DFT-PBE gives Ga2AsN in P-4m2, no. 115 an enthalpy of mixing ΔH_mix from the F-43m end members GaAs and GaN of 318.5 meV/atom.